DFT results

| Compound | Case | Method | Remark | Isotropic component of the ¹⁷⁷Hf hyperfine tensor [MHz] | Dipolar ¹⁷⁷Hf hyperfine coupling constant T (A∥ = a_iso + 2T) [MHz] |
|---|---|---|---|---|---|
| monoclinic HfO2 | complex formed by F at an interstitial site and H at an interstitial site (F_{i}–H_{i}), charge -1, spin 1/2, about C1 symmetry, nucleus: Hf with 7 O at 2.08 to 2.27 Å and 1 H at 2.42 Å, with the most spin | r2SCAN on HSE06 geometries | hardly checked against measurements for such a metal; this charge is never the stable one; the orbital term is left out, and may be large; the isotropic part lacks core polarization | -21.0 | 4.34 |